| formula | system | functional | remark | core-level Cl 2p3/2 binding-energy shift (relative to Cl bonded to Mo in gaseous MoO2Cl2) [eV] |
|---|---|---|---|---|
| 4H-SiC(0001):H (one H on every first-layer Si) | Cl atom (in ClMoO2; bonded to Mo) of the adsorbed product of the step Si-H* + MoO2Cl2 → Si-MoO2Cl* + HCl, coverage = 1.02/nm2 | PBEsol ΔSCF on r2SCAN+rVV10 geometries | not checked against measurements; the product may have lower forms | -2.08 |